Formula	Space group	Method	Remark	Result
trigonal SrVAsO6	#163	r2SCAN + SOC	The holes are so heavy that they may hop rather than move in bands, which the calculation assumes	undoped thermopower at 900 K with ∇T along a -888 μV K⁻¹
tetragonal Ba2Sc2O5	#123	r2SCAN + SOC	-	intrinsic Seebeck coefficient at 900 K -476 μV K⁻¹
AlSiSe	R-3m	r2SCAN + SOC	-	intrinsic Seebeck coefficient at 900 K 22 μV K⁻¹
covellite CuS	#194	HSE06 + SOC	-	intrinsic Seebeck coefficient along the c axis at 600 K 9 μV K⁻¹
monoclinic BaAgVS4	#11	r2SCAN + SOC	The undoped crystal's own electrons and holes change the coefficient by 10 μV/K or more up to 10¹⁸ per cm³ at 900 K, and the second set's often at heavier doping and lower temperature too. Those values hang on the gap, and on giving electrons and holes the same relaxation time. r2SCAN usually makes a gap too narrow. HSE06 gives these bands a gap of 1.83 eV	intrinsic Seebeck coefficient at 600 K 199 μV K⁻¹; intrinsic Seebeck coefficient at 900 K 162 μV K⁻¹
Sr4BiAsO	I4mm	HSE06 + SOC	-	undoped thermopower at 600 K with ∇T along a -32 μV K⁻¹; undoped thermopower at 900 K with ∇T along a -51 μV K⁻¹; intrinsic Seebeck coefficient along the c axis at 600 K -1032 μV K⁻¹; intrinsic Seebeck coefficient along the c axis at 900 K -702 μV K⁻¹
AgMnO4	P21/c	r2SCAN + SOC	The undoped crystal's own electrons and holes change the coefficient by 10 μV/K or more up to 10¹⁸ per cm³ at 600 K and up to 10²⁰ at 900 K, and the second set's often at heavier doping and lower temperature too. Those values hang on the gap, and on giving electrons and holes the same relaxation time. r2SCAN usually makes a gap too narrow. HSE06 gives these bands a gap of 1.41 eV	intrinsic Seebeck coefficient at 300 K 290 μV K⁻¹
tetragonal BaGe2P2	#105	HSE06 + SOC	-	undoped thermopower at 600 K with ∇T along a -170 μV K⁻¹
rhombohedral MgGa2Se2S2	#166	r2SCAN + SOC	-	undoped thermopower at 900 K with ∇T along a -843 μV K⁻¹; intrinsic Seebeck coefficient along the c axis at 900 K -1014 μV K⁻¹
Bi4Te5Se	C2/m	HSE06 + SOC	-	300 K undoped thermopower along the axis of third-highest σ 15 μV K⁻¹
1T-HfS2	#164	r2SCAN + SOC	The undoped crystal's own electrons and holes change the coefficient by 10 μV/K or more up to 10¹⁸ per cm³ at 900 K, and the second set's often at heavier doping and lower temperature too. Those values hang on the gap, and on giving electrons and holes the same relaxation time. r2SCAN usually makes a gap too narrow. HSE06 gives these bands a gap of 1.84 eV	intrinsic Seebeck coefficient at 600 K -164 μV K⁻¹
tetragonal BiAl2Se4	#126	HSE06 + SOC	-	intrinsic Seebeck coefficient at 900 K 60 μV K⁻¹
trigonal CdZn4Te5	#156	HSE06 + SOC	-	intrinsic Seebeck coefficient along the c axis at 900 K -933 μV K⁻¹
tetragonal CaSnS2F	#129	r2SCAN + SOC	The undoped crystal's own electrons and holes change the coefficient by 10 μV/K or more up to 10²¹ per cm³ at 300 K, up to 10²¹ at 600 K and up to 10²¹ at 900 K, and the second set's often at heavier doping and lower temperature too. Those values, of which some even have their sign reversed, hang on the overlap, and on giving electrons and holes the same relaxation time. r2SCAN can close a real gap	intrinsic Seebeck coefficient along the c axis at 600 K -3 μV K⁻¹; intrinsic Seebeck coefficient along the c axis at 900 K -3 μV K⁻¹
triclinic Sr4Sn4O11	#1	r2SCAN + SOC	-	intrinsic Seebeck coefficient at 900 K -8 μV K⁻¹
TaNiB2	Pnma	r2SCAN + SOC	The undoped crystal's own electrons and holes change the coefficient by 10 μV/K or more up to 10²¹ per cm³ at 300 K, up to 10²¹ at 600 K and up to 10²¹ at 900 K, and the second set's often at heavier doping and lower temperature too. Those values hang on the overlap, and on giving electrons and holes the same relaxation time. r2SCAN can close a real gap. HSE06 gives these bands no gap	intrinsic Seebeck coefficient at 300 K 2 μV K⁻¹; intrinsic Seebeck coefficient at 900 K 2 μV K⁻¹
monoclinic CuSnSbSe3	#11	HSE06 + SOC	-	300 K undoped thermopower along the axis of third-highest σ -62 μV K⁻¹; 600 K undoped thermopower along the axis of third-highest σ 0 μV K⁻¹
rhombohedral Bi3SbTe6	#166	HSE06 + SOC	-	intrinsic Seebeck coefficient at 900 K 11 μV K⁻¹
Ni2Sc2O7	Fd-3m	HSE06 + SOC	-	intrinsic Seebeck coefficient at 900 K -275 μV K⁻¹
paraelectric SbSI	Pnma	HSE06 + SOC	-	intrinsic Seebeck coefficient at 900 K -543 μV K⁻¹
orthorhombic Li2La2Si3	#63	r2SCAN + SOC	The undoped crystal's own electrons and holes change the coefficient by 10 μV/K or more up to 10²⁰ per cm³ at 300 K, up to 10²¹ at 600 K and up to 10²¹ at 900 K, and the second set's often at heavier doping and lower temperature too. Those values, of which some even have their sign reversed, hang on the overlap, and on giving electrons and holes the same relaxation time. r2SCAN can close a real gap	intrinsic Seebeck coefficient along the c axis at 300 K -14 μV K⁻¹; intrinsic Seebeck coefficient along the c axis at 600 K -12 μV K⁻¹; intrinsic Seebeck coefficient along the c axis at 900 K -7 μV K⁻¹
triclinic Ge4Se3S	#2	HSE06 + SOC	-	intrinsic Seebeck coefficient at 600 K -635 μV K⁻¹
La3CuSnS7	P63	r2SCAN + SOC	-	undoped thermopower at 900 K with ∇T along a -57 μV K⁻¹; intrinsic Seebeck coefficient along the c axis at 900 K -1148 μV K⁻¹
beta-Zr2N2S	-	HSE06 + SOC	-	intrinsic Seebeck coefficient along the c axis at 900 K 326 μV K⁻¹